We ran r2SCAN+rVV10 with HSE06 band edges on HfS2(0001)/CaCrO4(100) and found that its valence offset (film less substrate) is 1.56 eV and its conduction offset (film less substrate) is -0.156 eV.
When CaH2(001)/ZnTe(110) is calculated with r2SCAN+rVV10 with HSE06 band edges, the valence offset (film less substrate) is -1.72 eV and the conduction offset (film less substrate) is 0.371 eV.
When Cu2GeS3(010)/InTaO4(110) is calculated with r2SCAN+rVV10 with HSE06 band edges, the valence offset (film less substrate) is 3.01 eV and the conduction offset (film less substrate) is -1.12 eV.
We ran r2SCAN+rVV10 with HSE06 band edges on Cs2PtC2(10-10)/InP(110) and found that its valence offset (film less substrate) is 1.61 eV and its conduction offset (film less substrate) is 1.74 eV.
When YF3(010)/Cu2ZnGeS4(110) is calculated with r2SCAN+rVV10 with HSE06 band edges, the valence offset (film less substrate) is -4.97 eV and the conduction offset (film less substrate) is 3.68 eV.
When CdZnTe2(100) [zincblende (110)]/SrSb2O6(10-11) is calculated with r2SCAN+rVV10 with HSE06 band edges, the valence offset (film less substrate) is 2.70 eV and the conduction offset (film less substrate) is -0.624 eV.
We ran r2SCAN+rVV10 with HSE06 band edges on Ba2MgWO6(100)/BaTe(100) and found that its valence offset (film less substrate) is -2.84 eV and its conduction offset (film less substrate) is -0.597 eV.
We ran r2SCAN+rVV10 with HSE06 band edges on InAs(110)/KErTe2(10-14) (remark: 4f levels left out) and found that its valence offset (film less substrate) is -0.00264 eV and its conduction offset (film less substrate) is -1.36 eV.
We ran r2SCAN+rVV10 with HSE06 band edges on Er2O2Se(0001)/Nd2O3(0001) (remark: 4f levels left out) and found that its valence offset (film less substrate) is 2.37 eV and its conduction offset (film less substrate) is 0.0764 eV.
When Bi2O2Se(112)/TlInSe2(110) is calculated with r2SCAN+rVV10 with HSE06 band edges, the valence offset (film less substrate) is -0.896 eV and the conduction offset (film less substrate) is -0.896 eV.
We ran r2SCAN+rVV10 with HSE06 band edges on Ibam Na3AgO2(112) on P4mm BaTiO3(110) and found that its valence offset (film less substrate) is 2.18 eV and its conduction offset (film less substrate) is 1.20 eV.
When AlP(110)/Bi2Sn2O7(110) is calculated with r2SCAN+rVV10 with HSE06 band edges, the valence offset (film less substrate) is 1.86 eV and the conduction offset (film less substrate) is 0.618 eV.